Computed values

GGA-PBEsol predicts that BiAu2Ca4P (space group P2/m) has a formation energy of -0.9 eV per atom.
r2SCAN+D4 gives AlBi3S6 (space group R3m) (remark: doubtful: it includes the strain energy of another functional's geometry) a formation energy of -0.6 eV per atom.
MACE-MPA-0 (machine-learned potential) gives RuRh2Pt (space group P4/mmm) a formation energy of 0.0 eV per atom.
MACE-MPA-0+D3(BJ) (machine-learned potential) predicts that Al7As2Sb5 (space group R3m) has a formation energy of -0.2 eV per atom.
r²SCAN predicts that Mo2Hf2C3N (space group Pmmm) has a formation energy of -0.7 eV per atom.
r²SCAN gives Mg4ZnS2Se3 (space group Imm2) a formation energy of -1.4 eV per atom.
LDA predicts that Mg2LaBiO6 (space group R-3) (remark: doubtful: it includes the strain energy of another functional's geometry) has a formation energy of -2.5 eV per atom.
r²SCAN predicts that Pt2TaAl (space group Pmm2) has a formation energy of -0.8 eV per atom.
r²SCAN predicts that TaCuIrAl (space group Pmmm) has a formation energy of -0.3 eV per atom.
LDA gives MgCd2Zn3Te6 (space group Cm) (remark: doubtful: it includes the strain energy of another functional's geometry) a formation energy of -0.4 eV per atom.
GGA-PBEsol gives SnLiCo2 (space group Fm-3m) a formation energy of 0.0 eV per atom.
vdW-DF3-opt1 gives Cu2CdSnTe4 (space group I-42m) (remark: doubtful: it includes the strain energy of another functional's geometry) a formation energy of -0.1 eV per atom.